Q: What does r²SCAN give for MgNi6P4 [P-6m2]?
A: The V/N is 11.8 Å³/atom.

Q: What does r²SCAN give for the (110) face of Co4Pt5Zn [P4/mmm] (3.8 Å film)?
A: The electron work function is 5.09 eV.

Q: What does HSE06 give for Hf3SnTe4 [I4mm]?
A: The calculated band gap is 0.28 eV.

Task: estimate the r²SCAN result for an iridium dopant on a tantalum site in alpha-ditantalum carbide [P-3m1] (5.56% Ir).
Answer: unit-cell parameter a 3.105 Å, lattice parameter c 4.910 Å, mean dopant–neighbour distance over the 3 closest atoms 2.213 Å and change in cell volume per atom -1.010 %

Task: estimate the SCAN+rVV10 result for a neutral bromine monovacancy in Fr2PdBr6 [Fm-3m] (36-atom cell, from the pure elements) (remark: doubtful: it includes the strain energy of another functional's geometry).
Answer: formation enthalpy 1.16 eV

Task: estimate the r²SCAN result for a (001) slab of iron monoarsenide (about 9 Å thick, with Bi for the outermost As).
Answer: DOS within ~0.2 eV of E_F 0.604 states/eV per atom, degree of spin polarisation around E_F -29.91 % and maximum spin magnetic moment on a single atom 2.580 μB

Q: What does HSE03 give for A15 Nb3Pt [Pm-3n] (remark: doubtful: the average over energy may be far from the value at the Fermi level itself, and can even change the other way)?
A: The DOS within ~0.4 eV of E_F is 0.970 states/eV per atom.

Task: estimate the LDA+U result for the (10-10) face of LiCrSe2 [P-3m1] (9.5 Å film).
Answer: net spin moment 0.75 μB per atom

Q: What does PBEsol give for La3Ag3Zn8 [C2/m]?
A: The unit-cell parameter a is 9.972 Å, the b-axis lattice constant is 13.44 Å and the lattice parameter c is 4.489 Å.

Q: What does HISS give for the (10-11) face of CaMg2P2O8 [P-3] (11.5 Å film)?
A: The E_vac − E_VBM is 8.52 eV.

Q: What does PBE0 give for CaMgF4 [I41md]?
A: The Debye temperature from elastic wave velocities is 440.7 K.

Q: What does HSE06 give for HgZn2S3 [P3m1]?
A: The formation energy is -0.70 eV per atom.